We ran HSE06 on Mg$_{3}$HfTi$_{2}$N$_{6}$ [C2/m] and found that its direction-averaged hole mass m$_{h}$ (harmonic mean) is 0.425 mₑ. We ran PBEsol+D3(BJ) on InGeS$_{3}$ [P$\bar{3}$1m] and found that its direction-averaged hole mass m$_{h}$ (harmonic mean) is 0.800 mₑ, its Hill-averaged shear modulus G$_{H}$ is 22.80 GPa, its E$_{VRH}$ is 57.95 GPa, its C11 is 123.2 GPa and its C12 is 38.02 GPa. When BaSrCa$_{4}$P$_{4}$ [C2/m] is calculated with r2SCAN (remark: doubtful), the direction-averaged hole mass m$_{h}$ (harmonic mean) is 0.877 mₑ. We ran r2SCAN on Bi$_{3}$SbTe$_{6}$ [P2$_{1}$/m] and found that its direction-averaged hole mass m$_{h}$ (harmonic mean) is 0.600 mₑ, its Hill-averaged shear modulus G$_{H}$ is 7.33 GPa, its E$_{VRH}$ is 19.54 GPa, its ν (Hill average) is 0.334 and its longitudinal sound speed in the polycrystalline material is 2.081 km/s. When Sn$_{2}$GeSiO$_{8}$ [P2/m] is calculated with PBEsol, the direction-averaged hole mass m$_{h}$ (harmonic mean) is 1.380 mₑ. When Cd$_{2}$HgZn$_{3}$Te$_{6}$ [P31m] is calculated with PBEsol, the direction-averaged hole mass m$_{h}$ (harmonic mean) is 0.140 mₑ, the Hill-averaged shear modulus G$_{H}$ is 17.41 GPa, the E$_{VRH}$ is 46.22 GPa, the highest Gamma-point phonon wavenumber of the calculated cell is 174.9 cm⁻¹, the ΔH$_{mix}$ relative to CdZnTe$_{2}$ (P3m1) and HgZnTe$_{2}$ (P3m1) is 0.581 meV atom⁻¹ and the ν (Hill average) is 0.328. We ran r2SCAN+D3(BJ)-ATM on CaZnO$_{2}$ [Pnma] and found that its direction-averaged hole mass m$_{h}$ (harmonic mean) is 1.329 mₑ. When a sheet of CoCl3 [C2/m] (3 layers) is calculated with HSE06 (remark: doubtful), the direction-averaged hole mass m$_{h}$ (harmonic mean) is 2.847 mₑ.